DFT results

An O atom (bonded to 4 In; 3.84 Å from the defect) at interstitial H (charge -1; as a hydroxyl; nearest metals In at 2.4 Å, In at 2.5 Å, In at 2.6 Å, Ga at 2.9 Å and In at 2.9 Å) in amorphous In-Ga oxide (In:Ga = 3:1) was studied in LAK on r2SCAN geometries (remark: such values missed their lab check; a learned potential made the glass; it may ionize in a larger cell; metals trap two of the electrons, and in HSE06 such forms are almost never as stable as charge +1), where its C_Q(¹⁷O) equals 1.62 MHz.
Ti(NMe2)4 adsorbed on bare monoclinic ZrO2(-111) (molecularly adsorbed at 0.75 per nm²) was studied in r2SCAN+rVV10, where its energy cost of deforming the surface to its adsorbed geometry equals 1.34 eV, its deformation energy of the adsorbate equals 2.89 eV, its interaction energy of the deformed adsorbate and surface equals -7.25 eV and its Ec^nl contribution to E_ads equals -1.13 eV.
An In atom (bonded to 5 O at 2.06 to 2.25 Å) in amorphous In-Ga-Zn oxide (In:Ga:Zn = 4:2:3) (defect-free, quenched sample 6) was studied in LAK on r2SCAN geometries (remark: such values missed their lab check, which had only other elements; a learned potential made the glass), where its ¹¹⁵In quadrupolar coupling constant C_Q equals 144 MHz.
Within r2SCAN+rVV10, the reaction ZrCl4 → ZrCl3* + Cl* (dissociative adsorption) on uncovered monoclinic HfO2(-111) (surface supercell of 1.31 nm²) is found to have a net Bader charge of the reacting Hf atom at the saddle point of 2.71 e, a net Bader charge of the reacting O atom at the saddle point of -1.29 e, a net Bader charge of the reacting Zr atom at the saddle point of 2.48 e and a net Bader charge of the reacting Cl atom at the saddle point of -0.71 e.
Within optB88-vdW//rev-vdW-DF2, the reaction HI* → H* + I* on Al/Ni-terminated NiAl(110) precovered with 10.7 O per nm² (A = 0.94 nm²) (remark: the same calculation in rev-vdW-DF2 missed its lab check on clean surfaces' barriers; the surface itself rearranges; any barrier to entering the layer is left out; the saddle is mainly another motion than the bond's breaking) is found to have an ETS − E(gas-phase reactant) of -0.16 eV.
S-for-N substitution at the (10-10) 180° domain wall of wurtzite-structure AlN (IDB* zigzag wall, q = +1, 93 Å² of wall per defect) was studied in HSE06 on r2SCAN+rVV10 geometries (remark: not checked against measurements; a deeper place may be missing; uncorrected for its images' field, which can attract the wall), where its binding energy of the defect to the domain wall, positive for attraction equals 0.076 eV.
nitrogen substituting for oxygen in amorphous InGaZnO4 with a low density of 5.53 g/cm³ (O site, original bond lengths 1.88 Å (Ga) and 1.96, 2.03, 2.12 Å (Zn), Fermi energy at the CBM, relative to ½N2 and ½O2) was studied in HISS (remark: a learned potential made the glass; not checked against measurements, and a related check on crystals missed; one site in one model; includes a lasting rearrangement of the glass), where its defect formation energy, q = +1 equals 5.59 eV.
Within r2SCAN+rVV10, the etch step (*Si)2(*SiH)SiF + HF(g) + H2O(g) → (*Si)2SiF2 + *SiH2 + H2O(g) (HF breaking the Si-Si dimer bond, with H2O as the proton's relay; doped with P; P in place of a subsurface Si, two bonds from the site) on Si(100)-2×1 with the dangling bond of every dimer atom saturated by one H (in-plane cell area of 1.18 nm²) (remark: a state is metallic, and so sensitive to the k-mesh; for very heavy doping, and the dopant's effect is uncertain by about 0.1 eV) is found to have a ZPE correction to the reaction energy (separated reactants → separated products) of 0.04 eV.
CH3CHCHC(CH3)O on Mo(110) was studied in rev-vdW-DF2 (remark: this method missed its lab check), where its adsorption energy E_ads (negative = bound) equals -3.06 eV and its formation energy (gas-phase references: CH4, H2O, H2) equals 2.34 eV.
A Ga atom (bonded to 6 O at 1.93 to 2.18 Å; 5.4 Å into the β-Ga2O3 from the interface) in a stack of SiO2 (amorphous) on Ga2O3(010) (β phase) was studied in PBEsol ΔSCF on HSE06 geometries (remark: atoms' shifts narrowly missed their lab check; one small model of the interface), where its Ga 2p BE shift vs. the mean BE inside β-Ga2O3 equals 0.09 eV, its initial-state part of the Ga 2p shift (relative to the mean line inside the β-Ga2O3) equals -0.04 eV and its final-state (screening) part of the Ga 2p shift (relative to the mean line inside the β-Ga2O3) equals 0.13 eV.
Within scalar-relativistic r2SCAN, an isolated neutral I–W atom pair (putative electronic ground state) is found to have an E_HOMO at R = 1.5 Å of -3.75 eV, an E_HOMO at R = 1.6 Å of -3.89 eV, an E_HOMO at R = 1.8 Å of -4.05 eV, an E_HOMO at R = 2 Å of -4.17 eV, an E_HOMO at R = 2.2 Å of -4.42 eV and an E_HOMO at R = 2.4 Å of -4.73 eV.
Within r2SCAN+rVV10//rev-vdW-DF2, CH2N* → HCN* + H* on the Al-terminated Al3Ta(110) surface (remark: not checked against measurements) is found to have a ΔEr (each adsorbed species calculated separately) of 1.08 eV.
Within RPBE on r2SCAN+rVV10 geometries, an Nb atom adsorbed on free-standing graphene containing a divacancy with 4 O-for-C substitutions around its edge (remark: the same calculation in r2SCAN+rVV10 missed its lab check) is found to have a saddle-point energy for permeation relative to the free atom of -2.41 eV and an energy relative to an adatom on the pristine sheet at the transition state for passing through of -1.68 eV.
Within r2SCAN+rVV10, an inhibitor layer of trichloro(propyl)silane (bound by Si(nPr)Cl3 + H* → SiC3H7Cl2* + HCl) on amorphous SiO2 with 4.1×10¹⁴ OH/cm² (supercell area of 1.45 nm²) (remark: this method missed its lab check on layers' densities and losses; one patch of a glass that a learned potential made; the slab has a lower form; this layer may not form) is found to have a mean reaction energy of the molecules added between 0 and 0.7 per nm² of -0.70 eV, a mean reaction energy of the molecules added between 0.7 and 1.4 per nm² of -0.51 eV, a mean reaction energy of the molecules added between 1.4 and 2.1 per nm² of -0.51 eV, a mean reaction energy of the molecules added between 2.1 and 2.8 per nm² of -0.24 eV and a mean reaction energy of the molecules added between 2.8 and 3.4 per nm² of 0.13 eV.
Within transition-state theory with Eckart tunneling on PW6B95-D3(BJ)//ωB97X-D3(BJ), AlCl3 + SiH4 → Al(SiH3)Cl2 + HCl (silylation, gas phase) (remark: not checked against measurements) is found to have a common logarithm of the high-pressure limiting rate coefficient in cm³ molecule⁻¹ s⁻¹ at 100 °C of -33.6, a common logarithm of the high-pressure limiting rate coefficient in cm³ molecule⁻¹ s⁻¹ at 200 °C of -29.1, a common logarithm of the high-pressure limiting rate coefficient in cm³ molecule⁻¹ s⁻¹ at 300 °C of -26.1 and a common logarithm of the high-pressure limiting rate coefficient in cm³ molecule⁻¹ s⁻¹ at 400 °C of -24.0.
Within DFT-r2SCAN, a silicon vacancy in zircon-type hafnium orthosilicate (spin magnetic moments of 4 and 3 μB in charge states +2 and +1, respectively, metastable in charge state +1) (remark: the same atoms are lower as another defect; one vibration describes it poorly; from an extrapolated curve; such values missed their lab check) is found to have a Huang–Rhys factor for lattice relaxation after the charge-state change +1 → +2, evaluated in charge state +2 of 41.